Simulation summary

When Sr2CaMgC4O12 in Pm, No. 6 is calculated with PBE, the mean electron mass is 1.77 electron masses.
When neutral v_O (site 1 of 4) in YNbO4 (yttrium niobium oxide) in P2_1, No. 4 (24-atom supercell, elemental reference states) is calculated with SevenNet-0 (machine-learned potential), the defect formation energy is 4.95 eV.